Simulation summary

crystal; symmetry; system; functional; result
RuIrSi4; R-3m; +1% biaxial strain in the (0001) plane, other dimensions held; PBE; "density of states within about 0.2 eV of the Fermi energy 0.555 states/eV per atom; E_strained − E_unstrained 3.379 meV atom⁻¹; average in-plane normal stress (+ tensile, − compressive) 3.476 GPa"
ZrHfCN; R3m; fixed HfTaCN cell; LAK; "density of states within about 0.2 eV of the Fermi energy 0.202 states/eV per atom; average band velocity magnitude at EF 9.675 10⁵ m/s"